DFT results

## Ga2 Se2 Te1 (I4_1md, no. 109), free carriers (electrons)
HSE06 with spin–orbit coupling results
600 K Seebeck coefficient when doped to 1e+18 carriers per cubic centimeter: -600 μV/K
600 K Seebeck coefficient when doped to 1e+19 carriers per cubic centimeter: -403 μV/K
600 K Seebeck coefficient when doped to 1e+20 carriers per cubic centimeter: -217 μV/K
600 K Seebeck coefficient when doped to 1e+21 carriers per cubic centimeter: -77 μV/K

## SmTiO3Cl (C2/m)
r²SCAN results
NN Ti–O separation: 1.84 Å
NN Sm–O separation: 2.21 Å
NN Sm–Cl separation: 2.93 Å

## B1 Na2 O5 U1 (Cmcm, no. 63)
r2SCAN+U and HSE06 results
wavenumber ν̃ of the most intense IR line: 1317 1/cm
intensity of the strongest infrared line: 2172 km/mol
sum of infrared (IR) band intensities: 7372 km/mol
highest polar longitudinal optical phonon frequency: 1440 1/cm

## Th2 Tl1 (I4/mcm, no. 140)
r²SCAN results
resistivity ρ at 300 K: 45.0 μΩ cm

## La4Co3MnO12 (P-1)
r2SCAN+U results
La-projected ⟨ωph⟩: 127 1/cm
Co-projected ⟨ωph⟩: 271 1/cm
Mn-projected ⟨ωph⟩: 344 1/cm
O-projected ⟨ωph⟩: 379 1/cm

## InTeSe3 (P21/m)
HSE06 with spin–orbit coupling results
intrinsic carrier conc. (T = 300 K): 2.3e+20 per cm³
intrinsic carrier conc. (T = 600 K): 2.5e+20 per cm³
intrinsic carrier conc. (T = 900 K): 2.9e+20 per cm³

## Au2 F8 Sr1 (I422, no. 97)
r²SCAN results
clamped-ion dielectric permittivity ε(∞): 2.41
ε0 − ε∞: 1.95
refractive index: 1.55
birefringence: 0.048
R (below Eg): 0.047
electronic polarizability: 13.9 Å³ per formula unit

## Cl2 O1 Pd2 (I4_1/amd, no. 141)
r²SCAN results
highest polar longitudinal optical phonon frequency: 647 1/cm